Calculated properties

Task: estimate the DFT-r2SCAN result for Mg₂ZnNi₃O₆ (P2/m).
Answer: theoretical density 5.81 g cm⁻³, formation energy with respect to competing phases 19 meV per atom and E_coh 4.83 eV per atom

Task: estimate the rev-vdW-DF2 result for AgAuCl₄ (P2₁/c).
Answer: theoretical density 5.15 g cm⁻³ and formation energy with respect to competing phases 29 meV per atom